Task: estimate the r2SCAN result for a (0001) slab of Co7 W1 (space group P-6m2).
Answer: specific surface energy 2.35 J/m2

Q: What does r2SCAN give for a (100) slab of Cu1 Ga1 Pd3 (space group Cmmm)?
A: The specific surface energy is 1.55 J/m2.

Task: estimate the r2SCAN result for the (211) surface of MgHg2 (space group I4/mmm).
Answer: specific surface energy 0.51 J/m2

Q: What does r2SCAN give for the (1-10) surface of Lu15Bi16ReO48 (space group P1)?
A: The specific surface energy is 0.74 J/m2.

Task: estimate the r2SCAN result for a (301) slab of Np1 Pd8 (space group I4/mmm).
Answer: specific surface energy 1.42 J/m2

Q: What does r2SCAN give for a (001) slab of Cu8 Ge4 Mg4 S1 Te15 (space group Cm) (remark: may be polar)?
A: The specific surface energy is 0.42 J/m2.

Q: What does r2SCAN give for a (311) slab of Ag16 Ge7 O24 Sn1 (space group P1)?
A: The specific surface energy is 0.60 J/m2.

Task: estimate the r2SCAN result for a (210) slab of double perovskite Ba2ZnMoO6.
Answer: specific surface energy 0.98 J/m2

Q: What does r2SCAN give for the (110) surface of FeCo4Al3 (space group Im-3m)?
A: The specific surface energy is 2.37 J/m2.

Task: estimate the r2SCAN result for the (11-21) surface of Zr3Cu4Si2 (space group P-62m).
Answer: specific surface energy 1.95 J/m2

Q: What does r2SCAN give for a (001) slab of Ag3 Hg2 In3 Te8 (space group P-4)?
A: The specific surface energy is 0.13 J/m2.

Task: estimate the r2SCAN result for the (310) surface of Bi12SiO20 (space group I23).
Answer: specific surface energy 0.56 J/m2

Q: What does r2SCAN+rVV10 give for a (01-1) slab of Bi24 Pd1 Se24 Te23 (space group P1)?
A: The specific surface energy is 0.38 J/m2.

Q: What does r2SCAN give for the (041) surface of Ac3Cu (space group Cmcm)?
A: The specific surface energy is 0.71 J/m2.

Q: What does r2SCAN give for a (11-1) slab of Cu2 Ge1 Hg1 S3 Se1 (space group Cm)?
A: The specific surface energy is 0.43 J/m2.

Q: What does r2SCAN give for the (210) surface of Nb11W5 (space group Pm-3m)?
A: The specific surface energy is 2.83 J/m2.

Task: estimate the r2SCAN result for a (110) slab of Ca2 Co3 O8 (space group C2/m).
Answer: specific surface energy 0.93 J/m2

Task: estimate the r2SCAN+rVV10 result for the (100) surface of SrAu2Bi4 (space group P42/mnm).
Answer: specific surface energy 0.47 J/m2

Q: What does r2SCAN give for the (110) surface of Ti3Al2O (space group P4132)?
A: The specific surface energy is 2.05 J/m2.

Task: estimate the r2SCAN result for a (11-1) slab of Gd1 I4 Na1 (space group P2/c).
Answer: specific surface energy 0.14 J/m2

Q: What does r2SCAN give for a (013) slab of Mg4 Ni1 Pb1 (space group Immm) (no spin)?
A: The specific surface energy is 0.65 J/m2.

Q: What does r2SCAN give for a (102) slab of Cu7 N16 Na1 P8 (space group I-4) (remark: may be polar)?
A: The specific surface energy is 1.58 J/m2.

Task: estimate the r2SCAN result for the (102) surface of Cu2CdSnTe4 (space group I-4).
Answer: specific surface energy 0.37 J/m2

Q: What does r2SCAN+rVV10 give for the (001) surface of chalcopyrite CdSnP2 (space group I-42d)?
A: The specific surface energy is 0.85 J/m2.